Computed values

DFT-HSE06 predicts that VCrTlCl6 (P-31c) has a calculated band gap of 1.79 eV.
DFT-HSE06 predicts that Li2IBr (P3m1) has a calculated band gap of 5.17 eV.
DFT-r2SCAN predicts that Zr3CuZn3 (Imm2) has a calculated band gap of 0.00 eV.
DFT-r2SCAN gives PdNi2CoSc4 (R-3m) a calculated band gap of 0.00 eV.
DFT-HSE06 gives NaMg3C4O12 (R32) a calculated band gap of 0.00 eV.
DFT-r2SCAN gives HfY3Li3S8 (R-3m) a calculated band gap of 2.07 eV.
DFT-HSE06 predicts that Ca2Mg(NO3)6·12H2O (R-3) has a calculated band gap of 5.83 eV.
DFT-HSE06 predicts that Fe2SrBa2O6 (I4/mmm) has a calculated band gap of 3.33 eV.
DFT-r2SCAN predicts that Ir3V (Pmmn) has a calculated band gap of 0.00 eV.
DFT-HSE06 predicts that TlNbP2O8 (C2/m) has a calculated band gap of 3.75 eV.
DFT-r2SCAN gives SnAuRhNi (F-43m) a calculated band gap of 0.00 eV.
r2SCAN+U predicts that Cu2As2O7 (C2/m) has a calculated band gap of 2.45 eV.